Calculated properties

[DFT-PBEsol] Y3FeSb (space group Pm-3m): B0 = 57 GPa
[MACE-MPA-0 (machine-learned potential)] La3YCo4 intermetallic (space group Imm2): B0 = 70 GPa